Q: What does r²SCAN+rVV10 give for iPrOH adsorbed on fluorinated monoclinic HfO2(001), with 7.6 bridging F per nm² (coverage 0.95 per nm², intact) (remark: one of several forms of this termination; the surface is metastable, as it has a lower form)?
A: The shortest interfacial O-Hf bond, adsorbate O to substrate Hf is 2.23 angstrom, the shortest O-H···O hydrogen bond length, from the adsorbate's H to the acceptor is 1.93 angstrom, the largest adsorption-induced change in C-O bond length is 0.041 angstrom and the largest adsorption-induced change in O-H bond length is 0.021 angstrom.

Task: estimate the rev-vdW-DF2 result for COOH adsorbed on Si-terminated HfSi(210) (axes b < c < a).
Answer: nearest-neighbour O_ads–Hf_surf distance 2.12 angstrom, nearest-neighbour C_ads–Si_surf distance 1.89 angstrom, nearest-neighbour C_ads–Hf_surf distance 2.44 angstrom, maximum O-C bond length within the adsorbate 1.41 angstrom and d(O–H) in the adsorbate 0.98 angstrom